DFT results

1. niobium monophosphide [I4$_1$md], free-standing 0.66 nm thick (112) film, 6 atomic layers thick, different top and bottom surfaces, ordered adsorption of N (3.4 atoms/nm²) on the Nb-terminated top only, conduction along [1-10] at 300 K: RPBE on rescaled r2SCAN geometries (remark: not checked against measurements; functionals differ widely on its moments; very sensitive to the Fermi level) ballistic conductance per width (Fermi level shifted by -0.2 eV) 1.89 G₀/nm, ballistic conductance per width (Fermi level shifted by -0.1 eV) 1.81 G₀/nm, ballistic conductance per width (Fermi level shifted by +0.1 eV) 3.16 G₀/nm, ballistic conductance per width (Fermi level shifted by +0.2 eV) 3.23 G₀/nm
2. indium(III) phosphide, substitutional iron on the indium site, charge -1, spin 2, about D2d symmetry, nucleus: P with 4 In at 2.56 to 2.57 Å, 6.42 Å from the atom with the most spin, mean of 8 alike: PBEsol on HSE06 geometries (remark: a mean over unlike nuclei or directions; another electronic state than HSE06's; the isotropic part lacks core polarization; in a test radical the isotropic part was over 25% off the all-electron value) isotropic ³¹P hyperfine coupling a 6.43 MHz, axial ³¹P hyperfine coupling b (A∥ = a + 2b) 1.00 MHz
3. cubic yttrium(III) oxide [Ia-3], native oxygen interstitial, charge 0, C1 symmetry, local vibrational mode: the only one, mainly a stretch of O-O: PBEsol at r2SCAN's lattice (remark: its lab check passed, but had no case like this) harmonic wavenumber 909 cm-1
4. hafnium orthosilicate [I4$_1$/amd], substitutional cobalt on the hafnium site, net magnetization 3 μB (q = -2), 2 μB (q = -3): HISS (remark: such values missed their lab check) vertical photoionization energy (electron release from charge -3) 1.46 eV, vertical emission energy if radiative (hole capture at charge -3) 6.75 eV
5. clean TiN(100), Cl atom (bonded to Ti of the surface) of reacted SiMe2Cl2 (split into C2H6ClSi (on Ti) and Cl (on Ti)), at a coverage of 0.86/nm²: PBEsol ΔSCF on r2SCAN+rVV10 geometries (remark: not checked against measurements; other products may be lower) core-level Cl 2p3/2 binding-energy shift (relative to Cl bonded to Si in gaseous SiMe2Cl2, after adding the adsorbate-free surface's work function) -4.88 eV
6. substitutional N on an O site near the amorphous HfO$_2$/amorphous InGaZn$_4$O$_7$ interface, 5.5 Å into the amorphous HfO2 from interface 2, at a site bonded to 4 Hf, Fermi level at the VBM of amorphous InGaZn4O7, against N2 molecules and O2 molecules: DFT-HSE06 (remark: one site in one model; not checked against measurements) formation energy (charge 0) 5.66 eV, formation energy (charge -1) 7.24 eV
7. clean Mo(110), C atom (in CH3Si; bonded to 3 H and Si) of reacted SiMeCl3 (split into CH3Si (on Mo) and 3 × Cl (on Mo)), at a coverage of 0.89/nm²: r2SCAN on r2SCAN+rVV10 geometries (remark: other products may be lower) Bader charge of C (ground state) -0.77 e, Bader charge of C (with the core hole, counting its charge) -1.39 e, adsorbate's gain of Bader electrons with the core hole (which overstates the charge transfer) 0.86
8. hydroxyl-covered MgO(111) bearing 13.1 bridge-bonded OH per nm², O atom (in C5H5MgO3; bonded to C and O; one of 2 alike) of the adsorbed product of the step O-Mg(C5H5)* + O3 → O-Mg(C5H5O3)* (earlier: MgCp2 binds at O-H and loses Cp as CpH), at a coverage of 1.09/nm²: HSE06 ΔSCF on r2SCAN+rVV10 geometries (remark: its lab check passed, but had no case like this; the product may have lower forms; less sure, as electrons probably drifted into a level that the hole pulls down) core-level O 1s binding energy (from the vacuum level of the adsorbate-free surface, calibrated to one measured line) 536.33 eV, core-level O 1s binding-energy shift (relative to the substrate's own line) 4.24 eV